Calculated properties

According to DFT-LDA, CHf4N4Nb (R3m) has a mean density of states in a window of roughly ±0.4 eV centred on E_F of 0.319 states/eV per atom.